First-principles data

[PBEsol on HSE06 geometries] 4H-silicon carbide [P63mc], silicon-site mercury (Hg_Si), 4H polytype, charge 0, spin 1, on the hexagonal site of Si, about Cs symmetry, nucleus: C with 3 Si at 1.84 to 1.86 Å and 1 Hg at 2.19 Å, 3.54 Å from the atom with the most spin, mean of 2 alike: ¹³C isotropic hyperfine parameter a_iso = 10.6 MHz, anisotropic ¹³C HFC A_aniso (A∥ = A_iso + 2A_aniso) = 13.1 MHz, atomic spin population (Voronoi partitioning) = 0.304 electrons
[DD-PBE0 on HSE06 geometries] carbon [Fd-3m], aluminum on a lattice site neighboring aluminum on a lattice site (Al_C–Al_C), charge +1, spin 1/2, about Cs symmetry, nucleus: C with 4 C at 1.53 to 1.56 Å, 2.4 Å from the atom with the most spin: ¹³C isotropic hyperfine parameter a_iso = 14.4 MHz, anisotropic ¹³C HFC A_aniso (A∥ = A_iso + 2A_aniso) = 4.48 MHz, atomic spin population (Voronoi partitioning) = 0.031 electrons